Simulation summary

(100) facet of LiF, ligand transfer F* + TiBr4 → Br* + TiFBr3, which hands Br to a top Li atom (originally bonded to 5 F), lateral cell area of 1.18 nm²; r2SCAN+rVV10; zero-point correction to the adsorption energy before reaction: 0 eV; ΔE_ZPE for the reaction, from isolated reactants to isolated products: 0.00 eV
low-cristobalite SiO₂(101) with 4.9 F per nm², ligand transfer F* + Al(CH3)2(OCH3) → OCH3* + AlF(CH3)2, which hands OCH3 to a top Si atom (originally bonded to 3 O and 1 F), lateral cell area of 1.63 nm²; r2SCAN+rVV10; zero-point correction to the adsorption energy before reaction: 0.1 eV; ΔE_ZPE for the reaction, from isolated reactants to isolated products: 0.01 eV
β-ZrF₄(100) carrying one extra ZrF₄ formula unit, ligand transfer F* + TiCl4 → Cl* + TiFCl3, which hands Cl to the added Zr atom (originally bonded to 6 F; already with 1 Cl in place of as many F), lateral cell area of 1.54 nm²; r2SCAN+rVV10; zero-point correction to the adsorption energy before reaction: 0.04 eV; ΔE_ZPE for the reaction, from isolated reactants to isolated products: 0.00 eV